bixbyite indium sesquioxide [Ia-3], hydrogen interstitial defect (H_{i}), charge +1, C1 symmetry, local vibrational mode: the highest of 4, mainly a stretch of O-H | DFT-r2SCAN | fraction of the mode's kinetic energy localized on the defect's H atom: 0.94 | squared amplitude of the normalised mass-weighted eigenvector on one O atom at a distance of 0.99 Å from the defect H: 0.06 | angle of the mode eigenvector to a ⟨111⟩ axis at the defect's hydrogen atom: 9 degrees
Mo(110), with half a layer of O in threefold hollows (2×1), surface Mo atom (bonded to O and 10 Mo, and to C of the adsorbate; 1.1 Å below the adsorbate-free surface's top heavy atom; one of 2 alike) beside reacted AlMe2Cl (split into CH3AlCl (on Mo and O) and CH3 (on Mo)), coverage 0.89 per nm² | r2SCAN ΔSCF on r2SCAN+rVV10 geometries (remark: its lab check passed, but had no case like this; other products may be lower) | Mo 3d5/2 core-level binding energy relative to EF (calibrated against one experimental peak): 227.98 eV | ΔBE(Mo 3d5/2) vs. the substrate peak: 0.09 eV | initial-state term of ΔEB(Mo 3d5/2) relative to the substrate line: 0.28 eV | final-state (screening) contribution to the Mo 3d5/2 binding energy shift from the substrate line: -0.19 eV
amorphous In-Ga oxide (In:Ga = 1:1), Ga atom (bonded to 5 O; 3.43 Å from the defect) at interstitial H (charge -1; as H on metal; nearest metals In at 1.9 Å, In at 2.0 Å, Ga at 2.6 Å, In at 2.9 Å and Ga at 3.4 Å) | DFT-r2SCAN (remark: such values missed their lab check; a learned potential made the glass; usually not the lowest form at this charge; includes a lasting rearrangement of the glass) | ⁷¹Ga quadrupolar coupling constant C_Q: -17.9 MHz | quadrupolar asymmetry parameter ηQ: 0.54
originally adsorbate-free Ge(100) with buckled dimer rows in p(2×2) order, with 9.4 H nm⁻² added by adsorption, 1.28 nm² supercell | RPBE//r2SCAN+rVV10 (remark: a rebuilt layer, which a real surface needn't reach; r2SCAN+rVV10 missed its lab check on level shifts) | E_vac(modified) − E_vac(unmodified), each relative to the potential deep in the slab: -0.07 eV